Computed values

cassiterite (tin dioxide), Va_Sn–Sb_Sn center, charge -2, spin 1/2, about C1 symmetry, nucleus: Sn with 6 O at 2.02 to 2.08 Å, 2.06 Å from the atom with the most spin; r²SCAN on HSE06 geometries (remark: not fully relaxed); net spin on the atom (in its Voronoi cell) -0.007 electrons
amorphous InGaZnO4 of low density (4.75 g/cm³), O atom (bonded to 1 In, 1 Ga and 2 Zn; 3.07 Å from the defect) at an O vacancy holding one H (charge -1; as H on metal; the missing O was bonded to 3 In; nearest metals In at 1.7 Å, In at 1.7 Å, In at 2.2 Å, Zn at 3.1 Å and Zn at 3.3 Å); HSE06 on r²SCAN geometries (remark: such values missed their lab check; a learned potential made the glass; it may ionize in a larger cell; metals trap two of the electrons, and in HSE06 such forms are almost never as stable as charge +1; the sign means little, as η is near 1); quadrupole coupling C_Q of ¹⁷O 3.61 MHz
single Sn adatom at a close-packed step of fcc Co(100); RPBE (remark: the same calculation in r2SCAN+rVV10 missed its lab check on metal adatoms); adsorption energy at the step's foot, from the free atom (negative if bound) -4.058 eV
bare TiN(100) facet, reaction Zr(NMe2)4 → Zr(NMe2)3* + NMe2* (dissociative adsorption), periodic surface cell, 1.16 nm²; r²SCAN+rVV10 (remark: crowded by its periodic images; its electronic state is in doubt); Bader charge of the reacting Ti atom at the transition state 1.86 e; Bader charge of the reacting Zr atom at the transition state 2.10 e; Bader charge of the reacting N atom at the transition state -1.20 e
amorphous In-Ga-Zn oxide (In:Ga:Zn = 3:1:2), O atom (neighbours Ga at 1.85 Å (which has 3 O), Zn at 1.95 Å (4 O), In at 2.08 Å (5 O); 3.04 Å from the defect) at an O vacancy with one H 2.2 Å away (charge 0; as H on metal; the missing O was bonded to 2 In and 1 Ga; the metals nearest to the vacant site are Ga at 1.7 Å, In at 2.0 Å, In at 2.4 Å, Ga at 3.4 Å and Zn at 3.5 Å); HSE06 on r²SCAN geometries (remark: not checked against measurements; a learned potential made the glass; this form is never the stable one in HSE06); isotropic ¹⁷O hyperfine coupling -54.1 MHz; principal ¹⁷O hyperfine value (smallest in size) -45.0 MHz; principal ¹⁷O hyperfine value (middle in size) -45.6 MHz; principal ¹⁷O hyperfine value (largest in size) -71.7 MHz
In-Zn-O in the amorphous phase (In:Zn at. ratio 5:1), O atom (neighbours In at 2.16 Å (which has 5 O), In at 2.21 Å (6 O), In at 2.27 Å (6 O), In at 2.29 Å (6 O)), defect-free, melt-quenched sample 4, broadened by 1 eV, energy scale aligned to the experimental peak of ZnO; LAK with a full core hole on r²SCAN geometries (remark: not checked against measurements; a learned potential made the glass); peak cross-section of the O K-edge absorption (1st of 2 peaks) 1.09 Mb; peak cross-section of the O K-edge absorption (2nd of 2 peaks) 0.69 Mb
NbN [P-6m2], La migration by the vacancy mechanism, on Nb's site, paired with a vacancy of Nb; RPBE on r²SCAN geometries (remark: not checked against measurements); solute-vacancy binding energy (positive if they attract) 1.54 eV
SiH3CH3* dissociation into SiH2CH3* and H* on the Si-terminated (112) surface of tetragonal WSi2 with 18.5 preadsorbed W atoms per nm², cell cross-section 1.24 nm^2; rev-vdW-DF2 (remark: not checked against measurements; an adsorbed state may be short-lived; it may split as it lands; the layer is metastable); reaction energy (each species adsorbed separately) -1.19 eV